Simulation summary

an extra Zn atom in amorphous La2Si2O7, charge +2, mean over cells' lowest sites by r²SCAN (remark: this method missed its lab check; a learned potential made the glass) => distance between Zn and the closest atom 1.92 Å